- orthorhombic HfI2Se (Pnma, no. 62): r2SCAN+rVV10 electron effective mass for density of states calculations 3.956 m_e, m*e along the lightest axis 0.30 m_e, electron effective mass in the heaviest direction 44.135 m_e, energy separation to the next conduction band at the CBM 0.01 eV, m*_DOS,h 1.402 m_e, minimum eigenvalue of the hole effective-mass tensor 0.39 m_e
- O1-LiS2Ti: r2SCAN meta-GGA formation enthalpy -1.6 eV per atom
- RbPt3Al4 (P4/mmm): r2SCAN meta-GGA computed band-gap energy 0.0 eV
- cubic GeLiMg (F-43m, no. 216): r2SCAN, for the best-conducting or the mean polarisation Epl of the lowest plasmon mode (best-conducting or average polarization) 2.26 eV